According to HSE06-D3(BJ)//r2SCAN+rVV10, the etch step (*Si)2CCl2 + HCl(g) → (*Si)CHCl2 + *SiCl (HCl breaking the C-Si back bond; once the site has reacted with 1 Cl2; C in place of the reacting Si atom) on Si(100)-(2×1), with one Cl on each dimer atom (1.18 nm² cell) (remark: includes the strain of a crowded layer; its k-points omit Γ, so the gap may be too wide) has a calculated thin-slab energy gap before the reaction step, taking surface states into account of 1.97 eV, a pre-reaction highest occupied energy level of the slab with respect to vacuum of -6.54 eV, a slab LUMO energy vs. vacuum before the reaction step of -4.57 eV, a calculated band gap of the thin slab at the transition state, including surface states of 1.74 eV and a calculated bandgap of the thin slab with surface states in the adsorbed-product configuration of 2.08 eV. At the DFT-r2SCAN level, (0001) cleavage with Li replacing Ru atoms at the fracture plane in Ru [P6$_3$/mmc] (1 Li per 4 primitive in-plane unit cells (planar density 3.95 × 10¹⁴ cm⁻²), electrically neutral cell, fracture plane between layers initially 2.13 Å apart) shows an unrelaxed E$_{sep}$ (opening δ = 0.25 Å) of 0.410 J/m², an unrelaxed E$_{sep}$ (opening δ = 0.45 Å) of 1.033 J/m², an unrelaxed E$_{sep}$ (opening δ = 0.54 Å) of 1.336 J/m², an unrelaxed E$_{sep}$ (opening δ = 0.65 Å) of 1.706 J/m², an unrelaxed E$_{sep}$ (opening δ = 0.9 Å) of 2.497 J/m² and an unrelaxed E$_{sep}$ (opening δ = 1.4 Å) of 3.706 J/m². At the DFT-HSE06 level, V_O in a-In-Zn-O (In:Zn = 1:2) (remark: a learned potential made the glass; not checked against measurements; the RPA puts such levels lower in energy; leaves out sites that trap nothing; some of its traps are shallow in r2SCAN, and may ionise in a larger cell) shows a standard deviation of the (+2/0) charge transition level over sites of 0.36 eV, a std. dev. of ε(+2/0) across sites, each charge state taken after any hop to lower energy of 0.30 eV and a standard deviation over sites of the +2/0 transition level, both charges at one site of 0.44 eV. At the HSE06 ΔSCF on r2SCAN+rVV10 geometries level, a Ru atom (in C7H5O2Ru; bonded to 7 C, and to O of the surface) of the adsorbed product of the step O-H* + RuCpEt(CO)2 → O-Ru(C5H5)(CO)2* + C2H6 on SiO$_2$(101) (α-cristobalite, single SiOH: 4.9 nm⁻²) (0.61 nm⁻² coverage) (remark: not checked against measurements; the product may have lower forms; less sure for a transition metal in a compound) shows a core-level Ru 3d5/2 binding-energy shift (relative to Ru bonded to 8 C in gaseous RuCpEt(CO)2) of 1.26 eV.